Formula  Space group  Case  Theory  Mean radial displacement of the defect's first coordination shell (positive outward) [angstrom]  Maximum displacement of a host atom from its unrelaxed position [angstrom]
Ge3Si11  Cm  neutral silicon on the germanium site (site 3 of 3), 28-atom host supercell  PBEsol  -0.038  0.041
Ti9In3O2  P-3m1  neutral oxygen vacancy, 28-atom host supercell  r2SCAN  -0.084  0.102
Sn3GeO8  Cm  neutral tin vacancy (site 2 of 3), 36-atom host supercell  r2SCAN  0.072  0.229
wurtzite BP  -  neutral boron vacancy, 36-atom host supercell  r2SCAN  0.030  0.040